Formula; System; Functional; Remark; A_iso(¹³C) [MHz]; Dipolar ¹³C hyperfine coupling constant T (A∥ = a_iso + 2T) [MHz]
4H-silicon carbide; pair made of a hydrogen interstitial defect and a carbon vacancy defect, 4H polytype, charge 0, spin 1/2, on the quasi-cubic site of C, about Cs symmetry, nucleus: C with 4 Si at 1.88 to 1.91 Å, 4.82 Å from the atom with the most spin; r2SCAN on HSE06 geometries; in a test radical the isotropic part was over 25% off the all-electron value; 29.8; 3.57